1. rhombohedral Rb2Au3 (space group R-3m): r²SCAN E_form -0.28 eV/atom
2. tetragonal Sr2NiWO6 (space group I4/m): GGA-PBE E_form -2.31 eV/atom
3. orthorhombic Na2PtSe2 (space group Cmmm): r2SCAN+rVV10 E_form -0.89 eV/atom
4. orthorhombic MgMn2O4 (space group Imma): r2SCAN+U E_form -2.31 eV/atom
5. tetragonal Pd5Cu10Sn3 (space group I4mm): r²SCAN E_form -0.14 eV/atom
6. cubic Li3MnN2 (space group Pn-3m): r²SCAN E_form -0.51 eV/atom
7. CsHgScTe3 (space group Cmcm): HSEsol E_form -1.06 eV/atom
8. CrHfTaO6 (space group Fdd2): GGA-PBE E_form -2.77 eV/atom
9. tetragonal Rb2ZnCo2Se4 (space group P4_2/nnm): r²SCAN E_form -0.82 eV/atom
10. orthorhombic K2LiAs (space group Cmcm): r²SCAN E_form -0.59 eV/atom
11. orthorhombic Y2S3 (space group Pnma): r2SCAN+rVV10 E_form -2.43 eV/atom [experimental value: Y2S3 (P21/m): formation enthalpy -1180 kJ/mol (298 K)]
12. Li3ZnInGe2 (space group R3m): r2SCAN+rVV10 E_form -0.28 eV/atom
13. monoclinic PbBiSe2Br (space group C2/m): r2SCAN+rVV10 E_form -0.64 eV/atom
14. monoclinic TaOI2 (space group C2/m): r2SCAN+D4 E_form -1.48 eV/atom
15. trigonal ScRu2C2 (space group P-3m1): r²SCAN E_form -0.25 eV/atom
16. orthorhombic Ba2(BO3)(NO3) (space group Pmn2_1): r²SCAN E_form -2.15 eV/atom
17. rhombohedral Lu2Fe15Al2 (space group R-3m): GGA-PBE E_form -0.10 eV/atom
18. hexagonal Ta2W3C4 (space group P6_3/mmc): r²SCAN E_form -0.28 eV/atom
19. rhombohedral ordered Ca3W0.5Mo0.5O6 (space group R3): r²SCAN E_form -2.98 eV/atom
20. tetragonal Sr2NiO2Cl2 (space group I4/mmm): r2SCAN+U E_form -2.46 eV/atom
21. tetragonal LuBi2O4I (space group P4/mmm): vdW-DF-cx E_form -1.99 eV/atom
22. monoclinic C4O2S4 (space group P2_1/c): r2SCAN+D4 E_form -0.17 eV/atom
23. CsRbLi2Si4 (space group Imma): r²SCAN E_form -0.15 eV/atom
24. SrGaSn (space group P63/mmc): r²SCAN E_form -0.64 eV/atom
25. monoclinic RbMn2I5 (space group C2): r²SCAN E_form -1.01 eV/atom
26. cubic OsGe (space group P2_13), no spin: r²SCAN E_form 0.12 eV/atom
27. V2MoO6F4 (space group Cmc21): r2SCAN+rVV10 E_form -2.54 eV/atom
28. tetragonal Cs2Cu2F9 (space group P4/mmm): r²SCAN E_form -1.98 eV/atom
29. hexagonal GdPdIn (space group P-62m): GGA-PBE E_form -0.81 eV/atom
30. La2FeSb4 (space group P-4m2): r²SCAN E_form -0.83 eV/atom
31. BiAuSCl2 (space group Cmcm), no spin: HSE06+D3 E_form -0.61 eV/atom
32. trigonal Tm3Ag7In2 (space group P-3m1): GGA-PBE E_form -0.31 eV/atom